Simulation summary

GGA-PBEsol predicts that the band of the symmetric N-H stretch of weakly hydrogen-bonded NH2 bonded to Hf and Si (mixed with the symmetric N-H stretch of weakly hydrogen-bonded NH2 bonded to Si; one mode per cell) at the reacting site after the step N-H* + HfCl4 → N-HfCl3* + HCl on amorphous Si3N4 with 4.3 NH2 and 4.3 NH per nm² (1.2 nm² cell) (remark: one small patch, and a learned potential made the glass; the product may have lower forms) has a mean length of the bonds involved in the stretch of 1.027 angstrom. rev-vdW-DF2 predicts that the band of the C-C stretch of CH2 bonded to two C (mixed with the bend of CH bonded to two C and Ir; the 4th highest in wavenumber of 4 such; one mode per cell) at the reacting site after the step O-H* + Ir(EtCp)(cod) → O-Ir(cod)* + EtCpH (cod = 1,5-cyclooctadiene) on hydroxylated α-cristobalite SiO₂(101) (single silanols, 4.9 OH/nm²) (cell covering 1.6 square nanometres) (remark: the product may have lower forms) has a mean length of the bonds involved in the stretch of 1.526 angstrom.